DFT results

## Pbcn-phase HfO₂ with Sn substituting 37.5% of the cations, 0 GPa, Hf₂₀Sn₁₂O₆₄ quasirandom supercell, single configuration
HSE06 on r²SCAN+rVV10 geometries results
remark: not checked against measurements
theoretical energy gap (counting any defect levels): 5.04 eV

## Si(SiH₃)₂(OH)-SiH₃ + H2O (aqueous Si–Si cleavage assisted by H2NCH2CH2NH2, Si cluster model), extra explicit waters: 3, etchant: 1 M, mechanism: associative
B3LYP-D4/C-PCM results
remark: this method missed its lab check
free energy difference at 25 °C between the two points that fix the ωB97M-V barrier (upper minus lower): 51.5 kJ/mol

## amorphous Ru₅₀Ti₅₀, ISPIN = 1, neighbour if d_ij < r_i + r_j + 0.45 Å (covalent radii)
r2SCAN results
remark: a learned potential made the glass
mean Ru-Ru distance: 2.91 Å
mean Ru-Ti distance: 2.73 Å
mean Ti-Ti distance: 3.10 Å

## bare CoSi₂(111) slab whose topmost trilayer is Si–Co–Si, N atom (bonded to 2 C and Ta; N-C 1.46 Å, N-Ta 2.04 Å; one of 3 alike) of intact adsorbed Ta(NMe2)5, surface concentration Γ = 0.91 nm⁻²
RPBE ΔSCF on r²SCAN+rVV10 geometries results
remark: not checked against measurements; at best metastable, as a reacted form is lower; the hole is probably overscreened in this small cell
core-level N 1s binding-energy shift (relative to N bonded to 2 C and Ta in gaseous Ta(NMe2)5, 1.44, 1.45 and 2.03 Å from its heavy neighbours, after adding the adsorbate-free surface's work function): 0.56 eV

## amorphous multicomponent oxide with In, Ga and Zn cations in a mole ratio of 4:2:3, O atom (bonded to 3 In and 1 Zn at 2.06 to 2.21 Å), non-defective cell, melt-quench realization 5
r²SCAN with semicore states results
remark: such values missed their lab check; a learned potential made the glass
¹⁷O quadrupole coupling C_Q (eQV_zz/h): -1.97 MHz

## the gas-phase dissociative electron attachment e⁻ + TaF5(NHMe2) → TaF4(NHMe2) + F⁻
B2GP-PLYP-D3(BJ)//ωB97X-D3(BJ) results
remark: not checked against measurements
reaction threshold energy from thermochemistry at 0 K: 3.00 eV

## clean TiN(100) slab, C atom (bonded to 3 H and C; one of 2 alike) of intact adsorbed acetylacetone (enol), surface concentration Γ = 0.86 nm⁻²
PBEsol ΔSCF on r²SCAN+rVV10 geometries results
remark: not checked against measurements; the hole is probably overscreened in this small cell
core-level C 1s binding-energy shift (relative to C bonded to 3 H and C in gaseous Hacac, 1.49 Å from its heavy neighbour, after adding the adsorbate-free surface's work function): -3.09 eV

## thermal ALD of Ir on Ir(111) from Ir(EtCp)(CO)2, then NH3, doses: 10 Pa for 2 s then 100 Pa for 10 s, with 5 s purges
a mean-field microkinetic model on RPBE//rev-vdW-DF2 (worse than guessing on published processes) results
remark: this model missed its lab check; the precursor already loosens a ligand as it lands; the model has no sink for the precursor's carbon, so any that stays limits growth; no growth of Ir, with solid C favoured; that may be false, as this functional puts deposition too far uphill
net Ir deposition per ALD cycle at 200 °C: 0.00 atoms/nm²

## WSi₂ (C11b), (112)[11̄0] symmetric tilt GB, As on Si site, one segregated atom for every 0.82 nm² of boundary
RPBE results
remark: not checked against measurements; the solute relaxes over 1 Å off that site
E_seg at the most stable segregation site, relative to a substitutional site in bulk WSi₂ (negative if bound): -0.75 eV

## amorphous InGaZnO₄, O atom (bonded to 1 In, 2 Ga and 1 Zn; 3.83 Å from the defect) at an O vacancy holding one H (charge -1; as H on metal; the missing O was bonded to 1 In, 1 Ga and 1 Zn; nearest metals In at 1.8 Å, Zn at 1.9 Å, Ga at 2.1 Å, In at 2.7 Å and In at 3.5 Å)
r2SCAN results
remark: such values missed their lab check; a learned potential made the glass; it may ionize in a larger cell; metals trap two of the electrons, and in HSE06 such forms are almost never as stable as charge +1
¹⁷O quadrupole coupling C_Q (eQV_zz/h): -3.05 MHz
quadrupole asymmetry parameter η: 0.70

## monoclinic HfO2 in P21/c, interstitial N, net spin 0 μB at charge -1 and 1 μB at charge -2
HSE06 results
remark: one charge is never the lowest (negative U); such energies were too low in their lab check
vertical electron photoionization energy of the defect in charge state -2: 4.27 eV

## AlN(0001) surface with 3/4 ML NH₂ and 1/4 ML NH₃ atop Al, after substitution of F for 6.0 NH₂ per nm², reaction NH2(surface) + 1/2 F2(g) → F(surface) + 1/2 N2(g) + H2(g), in-plane supercell area: 1.00 nm2
RPBE//r²SCAN+rVV10 results
remark: not checked against measurements; the polar slab has an unscreened field
average ΔE of reaction over the coverage range from zero to the present coverage: -3.64 eV